Simulation summary

r²SCAN+rVV10 predicts that a neutral Pt_Hf center (site 2 of 2) in Ni3Pt3Hf2 (P63/mmc) (48-atom cell, from the pure elements) has a formation energy of 4.09 eV.
PBEsol predicts that a neutral C_i center in Al4PdY5 (P4/mmm) (40-atom cell, from the pure elements) has a formation energy of -0.33 eV.
r²SCAN+SOC predicts that a neutral Si vacancy (next to 2 Ge, 1 Si and 1 Sn) in Si4Ge3Sn (Amm2) (32-atom cell, from the pure elements) (remark: doubtful: it includes the strain energy of another functional's geometry) has a formation energy of 1.64 eV.
SevenNet-l3i5 (machine-learned potential) gives a neutral Vac_Pd center (4-fold site) in Pd3RhCa2Ge4 (P-4m2) (40-atom cell, from the pure elements) a formation energy of 1.32 eV.
r2SCAN gives a neutral Vac_Cl center in K5F4Cl (R-3m) (40-atom cell, from the pure elements) a formation energy of 4.86 eV.
PBEsol gives a neutral Ge_Ir center in IrGeP (Pmn21) (24-atom cell, from the pure elements) a formation energy of 3.45 eV.
LDA gives a neutral Li_i center in carbon nitride imide (HC2N3) (72-atom cell, from the pure elements) (remark: doubtful: it includes the strain energy of another functional's geometry) a formation energy of 2.66 eV.
r2SCAN gives a neutral Vac_Hg center (4-fold site) in Hg2TeBr3 (P21/c) (24-atom cell, from the pure elements) (remark: doubtful: it includes the strain energy of another functional's geometry) a formation energy of 1.64 eV.
r2SCAN gives a neutral B_i center in PdCuLaSb2 (P4/nmm) (40-atom cell, from the pure elements) a formation energy of 2.23 eV.
HSE06 predicts that a neutral Vac_Ni center (site 2 of 4) in Ni4PtIr3Si8 (Pm) (32-atom cell, from the pure elements) (remark: doubtful: it includes the strain energy of another functional's geometry) has a formation energy of 2.71 eV.
HSE06 gives a neutral Te-on-Cd antisite (next to 4 S) in Cd3ZnS2Te2 (Pmm2) (32-atom cell, from the pure elements) (remark: doubtful: it includes the strain energy of another functional's geometry) a formation energy of 3.64 eV.
LDA predicts that a neutral C_i center in InZn2Y2 (P4/mbm) (30-atom cell, from the pure elements) (remark: doubtful: it includes the strain energy of another functional's geometry) has a formation energy of 0.85 eV.
r2SCAN predicts that a neutral Nb_i center in ReMo2NbS8 (Imm2) (24-atom cell, from the pure elements) (remark: doubtful: it includes the strain energy of another functional's geometry) has a formation energy of 0.38 eV.
r2SCAN gives a neutral Pt vacancy (site 5 of 5) in VPt12Au3 (P4/mmm) (32-atom cell, from the pure elements) a formation energy of 0.49 eV.
MS-PBEl gives a neutral Al-on-P antisite (site 5 of 6) in In6AlP6Sb (R3m) (42-atom cell, from the pure elements) (remark: doubtful: it includes the strain energy of another functional's geometry) a formation energy of 2.56 eV.
r²SCAN+D3(BJ) gives a neutral Va_F center in VSrNaF6 (P312) (27-atom cell, from the pure elements) a formation energy of 5.90 eV.
r2SCAN predicts that a neutral O_i center in BiSc2O (P4/nmm) (32-atom cell, from the pure elements) has a formation energy of -3.66 eV.
r²SCAN+rVV10 predicts that a neutral Vac_Pd center (12-fold site) in Pd5CoAs (P4/mmm) (28-atom cell, from the pure elements) (remark: doubtful: it includes the strain energy of another functional's geometry) has a formation energy of 1.83 eV.
r2SCAN gives a neutral Vac_Zn center in Zn2Pt7Ca3 (C2/m) (36-atom cell, from the pure elements) a formation energy of 1.53 eV.
MS0 gives a neutral Mg vacancy (site 1 of 2) in MgZnO2 (Pmc21) (32-atom cell, from the pure elements) (remark: doubtful: it includes the strain energy of another functional's geometry) a formation energy of 8.12 eV.
HSE06 predicts that a neutral Vac_Pd center (site 1 of 2) in In6Pd6Ca (C2/m) (26-atom cell, from the pure elements) (remark: doubtful: it includes the strain energy of another functional's geometry) has a formation energy of 1.76 eV.
HSE06 predicts that a neutral Hf vacancy (site 3 of 3) in Hf3ZrSb2As2 (P3m1) (32-atom cell, from the pure elements) (remark: doubtful: it includes the strain energy of another functional's geometry) has a formation energy of 2.38 eV.
MACE-MPA-0 (machine-learned potential) predicts that a neutral Ge_Si center in Fe2La2GeSi (P4mm) (24-atom cell, from the pure elements) has a formation energy of 0.33 eV.
r²SCAN+rVV10 gives a neutral S_Pt center in PtTiS4 (P-3m1) (36-atom cell, from the pure elements) a formation energy of 2.58 eV.
r2SCAN predicts that a neutral Pt_Ge center (site 1 of 3) in AgPt3Ca2Ge4 (P-4m2) (30-atom cell, from the pure elements) has a formation energy of 0.41 eV.
r²SCAN+D3(BJ) predicts that a neutral O vacancy (7-fold site) in K2PdO2 (Cmc21) (30-atom cell, from the pure elements) has a formation energy of 3.51 eV.
HSE06 gives a neutral Ti_i center in NbTiBa2O6 (Fm-3m) (40-atom cell, from the pure elements) (remark: doubtful: it includes the strain energy of another functional's geometry) a formation energy of 5.44 eV.
PBEsol gives a neutral Nb_Pt center in PtNb4 (Fmmm) (35-atom cell, Nb-rich) a formation energy of -0.13 eV.
PBEsol gives a neutral Vac_W center (next to 6 Se) in WSeS (P-6m2) (24-atom cell, from the pure elements) (remark: doubtful: it includes the strain energy of another functional's geometry) a formation energy of 4.75 eV.
HSE06 gives a neutral B_i center in Ga5ZnSc (P4/mmm) (28-atom cell, from the pure elements) (remark: doubtful: it includes the strain energy of another functional's geometry) a formation energy of 1.36 eV.
r2SCAN predicts that a neutral Ca_Mg center in InMgCa (Pnma) (24-atom cell, from the pure elements) has a formation energy of 0.31 eV.
PBEsol gives a neutral Vac_Cu center in CuAu4Pd3 (C2/m) (32-atom cell, from the pure elements) a formation energy of 1.16 eV.